HSE06 hybrid DFT predicts that Fe3Co2 (#139) has a theoretical bandgap energy of 0.00 eV.